Simulation summary

F6VZn in C2/m, #12 | r2SCAN+U | mean Bader basin volume (Zn): 8.4 Å³ | mean Bader basin volume (V): 6.5 Å³ | mean Bader basin volume (F): 14.5 Å³
CaPd6Ga12 in R-3m | r2SCAN | mean Bader basin volume (Ca): 15.8 Å³ | mean Bader basin volume (Pd): 19.3 Å³ | mean Bader basin volume (Ga): 16.0 Å³